Calculated properties

At the PBE0-D3(BJ) on r2SCAN+rVV10 geometries level, the reaction Hf-N + H2O → Hf-OH + H-N of one molecule with one Hf-N bond in amorphous phase of Hf2Si2O5N2 (at one 2.17 Å bond picked as typical, with the attacked Hf bonded to 3 N and 5 O, and the leaving N to 1 Si and 3 Hf at angles of 90°, 109° and 125° to the bond) (remark: a learned potential made the glass; the attacked bond doesn't fully break; a higher saddle may lie on the way) shows a calculated HOMO–LUMO gap of the transition-state cell at Γ of 5.02 eV.
According to PBE0-D3(BJ) on r2SCAN+rVV10 geometries, the reaction Si-N + H2 → Si-H + H-N of one molecule with one Si-N bond in amorphous Si3N4 (at one 1.66 Å bond picked for a low transition state and for a low product, with the attacked Si bonded to 4 N, and the leaving N to 2 Si at an angle of 113° to the bond) (remark: a learned potential made the glass; the attacked bond doesn't fully break) has a calculated HOMO–LUMO gap of the transition-state cell at Γ of 4.58 eV and a calculated cell bandgap at the Γ point after the reaction of 4.93 eV.